Calculated properties

Hf3N2 (P63mc, No. 186) was studied in r²SCAN+rVV10, where its bulk modulus equals 222 GPa.
BaCuSn3 (I4mm) was studied in r²SCAN, where its magnetic moment equals 0.00 μB/atom.